According to r²SCAN, Ba7In4HfTa4O24 [R3m] has a theoretical density of 7.90 g/cm³, a ΔE vs. competing phases of 25 meV atom⁻¹ and a cohesive energy (E<sub>coh</sub>) of 6.25 eV per atom.

At the r2SCAN+rVV10 level, the (02-21) surface of TeSe3 [P3121] shows an E<sub>surf</sub> of 0.23 J m⁻².

At the r²SCAN level, the (1 1 1) facet of PtZn<sub>3</sub> [Pm-3m] shows a r2SCAN E<sub>ads</sub>(H<sub>2</sub>S, molecular) of -0.16 eV.

According to r²SCAN, the (1 1 2) facet of La<sub>2</sub>AlRhO<sub>6</sub> [P2<sub>1</sub>/c] has an IP of 5.18 eV.

According to r²SCAN, Sr<sub>6</sub>Ce<sub>2</sub>O<sub>9</sub> [C2/m] (remark: the magnetic order is undecided) has a max. atomic moment of 0.91 Bohr magnetons, a magnetization of 0.08 T and a magnetic energy difference ΔE = E<sub>other</sub> − E<sub>FM</sub> (lowest-energy other order) of 0.0 meV per magnetic atom.

According to r²SCAN, the (10-17) facet of Mg<sub>3</sub>B<sub>2</sub>O<sub>2</sub> [R-3m] (remark: on (10−17), next to Mg) has a dissociation barrier of adsorbed H<sub>2</sub> (r2SCAN) of 0.06 eV and an E<sub>TS</sub> for H<sub>2</sub> dissociation in r2SCAN of -0.19 eV.

At the r2SCAN+rVV10 level, Mg<sub>2</sub>Sc<sub>3</sub>S<sub>5</sub> [I4/mmm] shows an enthalpy of formation of -1.96 eV per atom.

According to r²SCAN, Ba<sub>6</sub>Ti<sub>4</sub>Nb<sub>4</sub>O<sub>19</sub> [Cm] has a magnetization M of 0.00 μB per atom.

According to RPBE, the (110) surface of Hf3Ru4Bi [Im-3m] (remark: on the HfRu side of (110), next to Hf and Ru) has a RPBE energy barrier for dissociative chemisorption of N<sub>2</sub>(g) of 0.11 eV, a dissociation barrier of adsorbed N<sub>2</sub> (RPBE) of 1.01 eV, a transition-state energy E<sub>TS</sub> for dissociative adsorption of N<sub>2</sub> with the RPBE functional of 0.11 eV and a DFT-RPBE energy of side-by-side N<sub>2</sub> dissociation products of -1.56 eV.

According to r2SCAN+rVV10, the (2 1 0) facet of LiLa<sub>3</sub>SnTe<sub>3</sub> [Pm-3m] has an E<sub>surf</sub> of 0.79 J m⁻².

According to r2SCAN+rVV10, Fe<sub>8</sub>SnSe<sub>18</sub> [Pnnm] has an atomic volume of 17.3 Å³ per atom.

When KHg2 (orthorhombic, Imma) is measured, the formation enthalpy is -18.5 kcal/mol (298 K). At the r²SCAN level, KHg2 [P6/mmm] shows an enthalpy of formation of -0.28 eV per atom.

According to RPBE, the (110) surface of LiLa4Tl3 [Im-3m] (remark: on the LiLa2Tl side of (110), nearest to Li) has a RPBE energy barrier for dissociative chemisorption of N<sub>2</sub>(g) of 0.04 eV.

According to r²SCAN, Sc<sub>7</sub>Pd<sub>40</sub>Sn<sub>8</sub>Si [I4/mmm] has a shear modulus μ of 53 GPa and an elastic modulus (E) of 142 GPa.

According to r2SCAN+rVV10, Ba<sub>2</sub>In<sub>2</sub>Bi<sub>3</sub> [C2/m] has an enthalpy of formation of -0.70 eV per atom.

At the r²SCAN level, the (1 3 2) facet of Cs<sub>4</sub>Li<sub>4</sub>Cu<sub>2</sub>Ga<sub>2</sub>Se<sub>5</sub>S<sub>3</sub> [C2] shows an E<sub>surf</sub> of 0.31 J m⁻².

According to r²SCAN, the (331) surface of Ru2VGa [Fm-3m] has an E<sub>surf</sub> of 2.87 J m⁻².

According to PBEsol, Mg<sub>24</sub>Zn<sub>7</sub>TiS<sub>32</sub> [Pm-3m] has a shear modulus μ of 52 GPa and an elastic modulus (E) of 128 GPa.

According to r²SCAN, Co<sub>3</sub>Ni<sub>5</sub> [P-6m2] has an atomic volume of 10.6 Å³ per atom.

According to r2SCAN+rVV10, Ca<sub>2</sub>AlO<sub>3</sub>Cl [P4/nmm] has a shear modulus μ of 56 GPa and an elastic modulus (E) of 133 GPa.

At the r2SCANh level, a neutral Se vacancy in Na3LiMo6Se8 [P-1] (Se-rich) shows a defect formation enthalpy ΔH<sub>f</sub> of 3.58 eV.

According to r²SCAN, the (1 1 0) facet of Pb<sub>2</sub>HfO<sub>6</sub> [P4<sub>2</sub>/mnm] has an IP of 7.40 eV.

According to r²SCAN, Lu<sub>6</sub>Zr<sub>21</sub>C<sub>26</sub> [I4mm] has an atomic volume of 13.6 Å³ per atom.

According to r²SCAN, the (101) surface of MnP-type PtGe [Pnma] has an E<sub>surf</sub> of 1.16 J m⁻².

At the r²SCAN level, ZnAl<sub>2</sub>SiN<sub>4</sub> [Pmn2<sub>1</sub>] shows a theoretical density of 4.08 g/cm³, a ΔE vs. competing phases of -6 meV atom⁻¹ and a cohesive energy (E<sub>coh</sub>) of 5.36 eV per atom.

According to r²SCAN, PdPtAu [P4/nmm] has an atomic volume of 15.9 Å³ per atom.

According to r²SCAN, Li2Pd3B [P4332] has a theoretical density of 7.35 g/cm³, a ΔE vs. competing phases of -62 meV atom⁻¹, a cohesive energy (E<sub>coh</sub>) of 4.05 eV per atom and a density of states at the Fermi energy of 0.38 per eV per atom.

According to r²SCAN, Co<sub>2</sub>Pt<sub>2</sub>N [I4/mmm] (elements: metals) has a formation energy of the most stable exchange antisite pair of 1.16 eV.

Measurements on LiCl (Fm-3m) find a formation enthalpy of -408 kJ/mol (298 K). At the r2SCAN+rVV10 level, zinc-blende LiCl shows an enthalpy of formation of -2.10 eV per atom.

At the r²SCAN level, the (1 0 0) facet of WNi<sub>9</sub>Zn<sub>2</sub> [I4/mmm] shows an E<sub>surf</sub> of 2.41 J m⁻².

According to HSEsol, Cs<sub>3</sub>Cu<sub>3</sub>Mg<sub>2</sub>CdTe<sub>6</sub> [F222] has a calculated E<sub>gap</sub> of 2.53 eV.

At the HSE06+D3 level, KBeAs [P4/nmm] shows an atomic volume of 19.4 Å³ per atom.